{"compound": "monoclinic Pb2Ti4O9F2", "space_group": "C2/m, #12", "system": "(010) biaxial strain, ε = +2%", "method": "DFT-PBEsol", "electron effective mass m* [m_e]": 1.52}
{"compound": "tetragonal CoGeOS", "space_group": "P4/nmm, #129", "method": "rev-vdW-DF2", "DOS within ~0.2 eV of EF [states/eV per atom]": 0.486}
{"compound": "MgPb3S4", "space_group": "C2/m", "method": "DFT (r2SCAN)", "electron effective mass m* [m_e]": 0.27}
{"compound": "Mg2PdO3", "space_group": "Immm", "method": "DFT (r2SCAN)", "DOS within ~0.2 eV of EF [states/eV per atom]": 0.580}
{"compound": "Cs2TlAlCl6", "space_group": "P4/mmm", "method": "DFT-PBEsol", "DOS within ~0.2 eV of EF [states/eV per atom]": 0.113}
{"compound": "monoclinic C28H16N2", "space_group": "C2/c, #15", "system": "strained +1.2% in shear between [010] and [001]", "method": "HSE06+D3(BJ)", "calculated lowest direct bandgap [eV]": 2.235, "mh* (harmonic average over directions) [m_e]": 5.667, "strain energy [meV/atom]": 0.008, "tangential stress [GPa]": 0.027}
{"compound": "Ce2CuRuSi2", "space_group": "P-4m2", "system": "-1.5% biaxial strain in the (001) plane", "method": "DFT (r2SCAN)", "net spin moment [Bohr magnetons per atom]": 0.44}
{"compound": "orthorhombic Cs2PdF3Br", "space_group": "Amm2, #38", "method": "SevenNet-0+D3(BJ) (machine-learned potential)", "bulk elastic modulus [GPa]": 18}